Task: estimate the r²SCAN+rVV10 with HSE06 band edges result for an Ag2BaSnSe4(100) [I222]/ZnS(110) [F-43m] heterostructure.
Answer: hole barrier from the film into the substrate 1.80 eV and electron barrier from the substrate into the film -0.728 eV

Task: estimate the r²SCAN+rVV10 with HSE06 band edges result for the LaScO3(100) (orthorhombic perovskite structure)–Ni(111) interface.
Answer: electron barrier height 2.74 eV

Q: What does r²SCAN+rVV10 with HSE06 band edges give for a HfPdSn(100) [F-43m]/ZnTe(100) [F-43m] heterostructure, coincidence cell 2?
A: The hole barrier from the film into the substrate is 0.926 eV and the electron barrier from the substrate into the film is -0.527 eV.

Task: estimate the r²SCAN+rVV10 result for the Li2CO3(001) (zabuyelite structure)–Pt3Sn(111) interface.
Answer: interlayer distance at the interface 2.59 Å

Task: estimate the r²SCAN+rVV10 with HSE06 band edges result for Pm-3m TiRu(100) on P42/mnm FeF2(110) (remark: this method failed a lab check: a barrier's change between two metals on one substrate).
Answer: electron barrier height 2.06 eV and hole barrier height 1.65 eV

Task: estimate the r²SCAN+rVV10 result for Pm-3m HoRh(111) on R-3m Ba3V2O8(0001).
Answer: closest atomic contact across the interface 2.20 Å and interfacial dipole 2.30 eV

Task: estimate the r²SCAN+rVV10 with HSE06 band edges result for I41md TaP(001) on R-3m LaCuO2(11-20) (remark: this method failed a lab check: a barrier's change between two metals on one substrate).
Answer: electron barrier height 0.767 eV and hole barrier height 3.05 eV

Task: estimate the HSE06+SOC result for In0.9375Ga0.0625As0.9375Sb0.0625/In0.3125Al0.1875Ga0.5As0.8125Sb0.1875, pseudomorphic on In0.5Al0.5As(001).
Answer: electron barrier from the first layer into the second layer 0.520 eV, hole barrier from the first layer into the second layer 0.148 eV and theoretical bandgap of the second layer 0.885 eV

Q: What does r²SCAN+rVV10 give for W2C(101) [Pbcn] with an YSi2(11-20) [P6/mmm] overlayer?
A: The interfacial work of separation is 3.54 J/m², the closest atomic contact across the interface is 2.49 Å and the contact potential difference Φ(film) − Φ(substrate) is -0.490 eV.

Task: estimate the DFT (r2SCAN) result for TiAl on top of AlSb(001).
Answer: interfacial energy σ 0.981 J/m²

Task: estimate the r²SCAN+rVV10 result for Pm-3m CoGa(110) on Fm-3m GeTe(100) (remark: this method failed a lab check: work of separation).
Answer: interfacial work of separation 1.46 J/m²

Task: estimate the r²SCAN+rVV10 with HSE06 band edges result for a RbH(110) [Fm-3m]/Si2CN4(100) [Aea2] heterostructure.
Answer: hole barrier from the film into the substrate 2.30 eV and electron barrier from the substrate into the film 0.429 eV

Q: What does DFT (r2SCAN) give for Al2Ta (I41/amd, #141)?
A: The mean atomic volume is 15.9 Å³ per atom.

Q: What does r²SCAN+rVV10 give for BaF2(111) [Fm-3m] with a Pm(0001) [P63/mmc] overlayer?
A: The closest atomic contact across the interface is 2.45 Å and the interfacial dipole is 1.87 eV.

Task: estimate the r²SCAN+rVV10 with HSE06 band edges result for Pna21 ZnGeN2(010) on Pnma CaTiO3(010).
Answer: hole barrier from the film into the substrate 1.07 eV and electron barrier from the substrate into the film 0.406 eV

Q: What does r²SCAN+rVV10 give for FeF2(101) [P42/mnm] with a SiSe2(100) [Ibam] overlayer?
A: The interfacial work of separation is 0.219 J/m², the closest atomic contact across the interface is 2.82 Å and the interfacial dipole is -0.669 eV.